DFT results

With r2SCAN with spin–orbit coupling, we obtain for conduction-band electrons in rhombohedral IrF₃ (iridium fluoride) in R3̄c (remark: The undoped crystal's own electrons and holes change the coefficient by 10 μV/K or more up to 10¹⁸ per cm³ at 900 K, and the second set's often at heavier doping and lower temperature too. Those values hang on the gap, and on giving electrons and holes the same relaxation time. r2SCAN usually makes a gap too narrow. HSE06 gives these bands a gap of 3.11 eV) a (PF/τ)_max (300 K) of 36 ×10¹⁰ W/(m K² s), a (PF/τ)_max (600 K) of 56 ×10¹⁰ W/(m K² s) and a (PF/τ)_max (900 K) of 66 ×10¹⁰ W/(m K² s).